Calculated properties

DFT-r2SCAN predicts that the neutral point defect Vac(N) in rhombohedral ScHfN2 (R-3m) (N-rich limit) has a formation energy E_f of 4.43 eV.
r2SCAN+rVV10 predicts that a yavapaiite-type BaZr(PO4)2(001) slab has a semilocal ionization energy of 4.64 eV and an electron affinity (semilocal DFT) of -0.36 eV.
DFT-r2SCAN predicts that an isolated Dy solute atom in hexagonal tungsten carbide has a solution energy of Dy on the W site of 3.54 eV, an enthalpy of solution of Dy substituting for W at the solubility limit of 4.84 eV, a volume change per Dy atom substituting for W of 7.9 Å³ and a Dy–vacancy binding energy for Dy on the W site of 1.30 eV.
DFT-r2SCAN gives tetragonal RuBe2Zn (P4/mmm) a D_calc of 7.24 g/cm^3, a formation energy ΔEcp relative to the most competing phases of 84 meV atom⁻¹, an E_coh of 4.10 eV per atom and a density of states at the Fermi level of 0.29 per eV per atom.
DFT-r2SCAN gives rhombohedral Ce3Pt4 (R-3) a V/N of 22.2 Å^3/atom.
DFT-r2SCAN predicts that monoclinic La7Ga16WO36 (Cm) (remark: the magnetic order is undecided) has a magnetization M of 0.05 μB per atom.
r2SCAN+rVV10 gives triclinic Ag3TeS (P-1) a magnetization M of 0.00 μB per atom.
DFT-HSE06 gives SeF4 (P212121) a calculated minimum direct energy gap of 6.21 eV and a calculated band gap including spin-orbit coupling of 6.07 eV.